Calculated properties

Formula	System	Theory	Remark	H binding energy relative to interstitial H 2.1 Å into a-Al2O3, positive if bound, E_F at the CBM of a-Al2O3 [eV]
V_O + H near the interface of a-Al2O3 on a-SiO2	depth in a-Al2O3 = 2.1 Å, relative to interface 1	DFT (r2SCAN)	one site in one model; the defect moves or rebonds away from this site; includes a wider rearrangement of the stack; not checked against measurements	0.79